First-principles data

formula, symmetry, case, method, result
tetragonal Au2SbI, P4/nmm, no spin, r2SCAN+rVV10, density 8.63 g/cm³; cohesive energy 2.78 eV/atom; states at Fermi level 0.375 per eV per atom
orthorhombic Cu3WO5, Pmmm, -, r2SCAN+U, density 6.78 g/cm³; energy above competing phases 188 meV/atom; states at Fermi level 0.20 per eV per atom
MgSbTe, R3m, -, r2SCAN+rVV10, density 4.67 g/cm³; energy above competing phases 40 meV/atom; cohesive energy 3.02 eV/atom; states at Fermi level 0.01 per eV per atom
tetragonal Co4Ge5, P-4c2, no spin, r²SCAN, density 8.07 g/cm³; cohesive energy 4.28 eV/atom; states at Fermi level 0.082 per eV per atom
orthorhombic Ba2MoN2, Pnma, -, r²SCAN, density 5.92 g/cm³; cohesive energy 4.57 eV/atom; states at Fermi level 0.452 per eV per atom
orthorhombic AlHf2O3, Cmcm, -, r²SCAN, density 7.97 g/cm³; energy above competing phases 105 meV/atom; cohesive energy 7.01 eV/atom; states at Fermi level 0.12 per eV per atom
Li4Mn4CN2S, Pnc2, -, r²SCAN, density 3.68 g/cm³; energy above competing phases 98 meV/atom; cohesive energy 3.89 eV/atom
monoclinic AgRuTaO5, P21/c, -, r²SCAN, density 8.20 g/cm³; energy above competing phases 49 meV/atom; cohesive energy 5.71 eV/atom; states at Fermi level 0.04 per eV per atom